Calculated properties

formula  method  remark  work of separation (W_sep) [J/m2]
Σ61 (954)[-111] symmetric tilt grain boundary in bcc Mo  r²SCAN  not checked against measurements  4.90